First-principles data

Task: estimate the r2SCAN result for Mn3Co4Ga (space group I41/amd, no. 141).
Answer: E_f -0.2 eV per atom